{"compound": "tetragonal HfRh2Au", "space_group": "P4/mmm, No. 123", "method": "r²SCAN", "field gradient Vzz (Hf) [×10²¹ V/m²]": -2.32, "field gradient's asymmetry (Hf)": 0.00, "quadrupole coupling size (Hf) [MHz]": 189, "highest NQR line (Hf) [MHz]": 40.5, "field gradient Vzz (Rh) [×10²¹ V/m²]": -5.11, "field gradient's asymmetry (Rh)": 0.20}
{"compound": "Sc2Ga3", "space_group": "Cmcm", "method": "r²SCAN", "resistivity times mean free path along worst axis [×10⁻¹⁶ Ω m²]": 33.8, "spin polarisation of current [%]": 18}
{"compound": "tetragonal V2MnB2", "space_group": "P4/mbm, No. 127", "method": "r²SCAN", "mean Bader charge (V) [e]": 1.19, "mean Bader charge (Mn) [e]": -0.03, "mean Bader charge (B) [e]": -1.17}
{"compound": "triclinic C17H16O2S", "space_group": "P-1, No. 2", "method": "r²SCAN+rVV10", "mean Bader charge (C) [e]": -0.04, "mean Bader charge (H) [e]": 0.05, "mean Bader charge (O) [e]": -1.38, "mean Bader charge (S) [e]": 2.64}
{"compound": "tetragonal ordered NiPtSn0.5Si0.5", "space_group": "P4mm, No. 99", "method": "r²SCAN", "plasma frequency [eV]": 3.50, "rms Fermi velocity [×10⁵ m/s]": 5.31, "resistivity times mean free path [×10⁻¹⁶ Ω m²]": 24.6, "lowest plasma frequency [eV]": 3.12, "highest plasma frequency [eV]": 3.68, "resistivity times mean free path along best axis [×10⁻¹⁶ Ω m²]": 23.1}
{"compound": "Cs2LuScS4", "space_group": "P-3m1", "method": "r²SCAN with spin–orbit coupling", "valence spin splitting [meV]": 0.00, "valence spin splitting coefficient α [eV Å]": 0.00, "conduction spin splitting [meV]": 0.00, "conduction spin splitting coefficient α [eV Å]": 0.00}
{"compound": "RaLaEuZnO5", "space_group": "Fmmm", "method": "r²SCAN", "magnetisation [T]": 0.51}
{"compound": "Hf2TiAg", "space_group": "P4/mmm", "method": "r²SCAN", "interband ε2 (0.5 eV)": 62, "interband ε2 (0.75 eV)": 38, "interband ε2 (1 eV)": 28, "interband ε2 (1.25 eV)": 35, "interband ε2 (1.5 eV)": 44, "interband ε2 (2 eV)": 26}